Simulation summary

Crystal; Symmetry; Case; Functional; Remark; Substitution energy [eV]
Nb3Si2; P4/mbm, No. 127; Rh at the Si position (Rh_Si), 1 in every 12 substituted; r²SCAN+SOC; -; 0.62
PdCaSi; P21/c, No. 14; In at the Pd position (In_Pd), 1 in every 8 substituted; GGA-PBEsol; -; 1.62
Fe3Ge; Fm-3m; Mn substituting for Ge, 1 in 8; OFR2; doubtful: it includes the strain energy of another functional's geometry; 0.66
barium zinc oxysulfide; P3m1, No. 156; N at the O position (N_O), 1 in every 9 substituted; GGA-PBEsol; -; 5.24
AlGa7N6P2; P3m1, No. 156; S at the P position (S_P) (next to 1 Al and 3 Ga), 1 in every 8 substituted; HSE; -; -0.37
BaZnGa; P63/mmc; Sr substituting for Ba, 1 in 8; HSE; -; -0.01
Zr3IrGa5; P31m; Sn substituting for Ga (12-fold site), 1 in 15; PET-OMAD-S (machine-learned potential); -; 0.74
Ga2InScN4; C2/m, No. 12; Si at the Ga position (Si_Ga), 1 in every 8 substituted; r²SCAN+rVV10; -; 0.74
Zn2CdBeS4; R3m, No. 160; P at the S position (P_S) (next to 1 Be and 3 Zn), 1 in every 16 substituted; r²SCAN+rVV10; doubtful: it includes the strain energy of another functional's geometry; 2.77
wurtzite indium(III) arsenide; -; Ge at the In position (Ge_In), 1 in every 18 substituted; r²SCAN; doubtful; 1.29
4Hb-TaSe2; P63/mmc; Te substituting for Se (site 1 of 2), 1 in 24; rev-vdW-DF2; doubtful: it includes the strain energy of another functional's geometry; 0.88
CoRu3Ca2B4; P-4m2, No. 115; N at the B position (N_B) (next to 4 Ru), 1 in every 16 substituted; SevenNet-l3i5 (machine-learned potential); -; 0.64
Pt3In2; P63/mmc; Rh substituting for Pt, 1 in 24; r²SCAN; doubtful; 0.49
PbCsAs; Cm, No. 8; Ba at the Cs position (Ba_Cs), 1 in every 12 substituted; r²SCAN+rVV10; doubtful: it includes the strain energy of another functional's geometry; -0.32
CoSb2-type iridium dinitride; -; Te at the Ir position (Te_Ir), 1 in every 16 substituted; LDA; doubtful: it includes the strain energy of another functional's geometry; 3.41
D03 GaFe3; -; Mn at the Ga position (Mn_Ga), 1 in every 8 substituted; r²SCAN; -; 0.13
L12 FeNi3; -; Nb at the Fe position (Nb_Fe), 1 in every 8 substituted; HSE; doubtful: it includes the strain energy of another functional's geometry; 0.58
K2Mg2AsBi; P4mm, No. 99; Ca at the Mg position (Ca_Mg), 1 in every 8 substituted; LDA; doubtful: it includes the strain energy of another functional's geometry; -0.59
Ni3Ti5; P4/mmm, No. 123; Sc at the Ti position (Sc_Ti) (14-fold site), 1 in every 20 substituted; GGA-PBEsol; -; 0.27
Mo3NbSe6Te2; P1, No. 1; Cl at the Se position (Cl_Se) (site 1 of 6), 1 in every 12 substituted; LDA; doubtful: it includes the strain energy of another functional's geometry; 0.03
alpha-silver gallate; -; Al at the Ga position (Al_Ga), 1 in every 13 substituted; r²SCAN; -; -2.98
stibnite antimony(III) sulfide; -; Se at the S position (Se_S) (2-fold site), 1 in every 24 substituted; PET-OMat-S (machine-learned potential); doubtful: it includes the strain energy of another functional's geometry; 0.02
SnAg2Au; I-4m2, No. 119; In at the Ag position (In_Ag) (site 1 of 2), 1 in every 16 substituted; r²SCAN; doubtful; 0.61
Sc5Te8; C2/m, No. 12; P at the Te position (P_Te) (site 2 of 3), 1 in every 16 substituted; WC; doubtful: it includes the strain energy of another functional's geometry; 1.60